Computed values

Compound	Case	Method	Remark	top zone-centre optical mode [cm-1]
omega-Ti	+1.5% [0001] uniaxial strain	GFN1-xTB (tight binding)	without LO-TO splitting	284